MnFe2OsPt2 [P4/mmm] was studied in PBE, where its volume equals 14 Å^3/atom.
Na2ZnSn2S6 [Fdd2] was studied in r²SCAN+rVV10, where its crystallographic density Dx equals 3.25 g/cm^3, its energy relative to the most stable decomposition products equals 45 meV per atom and its E_coh per atom equals 3.52 eV/atom. In the lab, it shows a density of 3.239 g/cm³ (orthorhombic, calculated from X-ray cell).
BaCrSe3 [P21] was studied in r²SCAN (remark: the magnetic order is undecided), where its net magnetic moment μ equals 0.6 μ_B/atom.
Sr2TiReO6 [Fm-3m] was studied in r²SCAN+U, where its volume equals 12 Å^3/atom.